First-principles data

Task: estimate the r2SCAN result for SrZn₅ (P6/mmm).
Answer: unit-cell edge length a 5.475 Å and unit-cell parameter c 4.206 Å
Experimentally, it has a = 5.549, c = 4.283 Å (D2d).

Task: estimate the r2SCAN result for Cu5Zn4In (P4/mmm) (remark: doubtful: the k-mesh, or the interpolation on it, may be too coarse).
Answer: unit-cell edge length a 2.998 Å and unit-cell parameter c 14.76 Å

Task: estimate the r2SCAN result for lanthanum at the yttrium position (La_Y) in BaYSe₂F (P4/mmm) (site fraction 1/8).
Answer: unit-cell edge length a 5.622 Å, unit-cell parameter c 4.383 Å, average bond length at the dopant site (2 nearest neighbors) 2.305 Å and ΔV/V (per-atom volumes) 1.877 %

Q: What does r2SCAN give for cadmium at the indium position (Cd_In) (site 2 of 3) in In₃Ga₂Al₃As₈ (P222) (site fraction 1/6)?
A: The unit-cell edge length a is 5.789 Å, the cell length b is 5.798 Å, the unit-cell parameter c is 11.81 Å, the average bond length at the dopant site (4 nearest neighbors) is 2.636 Å and the ΔV/V (per-atom volumes) is -0.153 %.

Q: What does r2SCAN give for tellurium at the arsenic position (Te_As) in ordered Al₀.₂₅In₀.₇₅As (P4̄3m) (site fraction 1/16)?
A: The unit-cell edge length a is 6.046 Å, the average bond length at the dopant site (4 nearest neighbors) is 2.858 Å and the ΔV/V (per-atom volumes) is 2.580 %.

Task: estimate the PBEsol result for niobium at the indium position (Nb_In) in Pd₃In (Pm3̄m) (site fraction 1/8).
Answer: unit-cell edge length a 3.962 Å, average bond length at the dopant site (12 nearest neighbors) 2.755 Å and ΔV/V (per-atom volumes) -0.601 %

Task: estimate the r2SCAN result for chalcopyrite CuGaS2 (I-42d).
Answer: unit-cell edge length a 5.319 Å and unit-cell parameter c 10.51 Å
In experiments on it, a = 5.35, c = 10.46 Å (chalcopyrite, 298 K).

Task: estimate the r2SCAN result for ordered Hf₁.₅Ti₀.₅Pd (P4mm).
Answer: unit-cell edge length a 3.235 Å, unit-cell parameter c 10.58 Å, density 11.94 g/cm3, average nearest-neighbor distance 2.829 Å and shortest interatomic distance 2.753 Å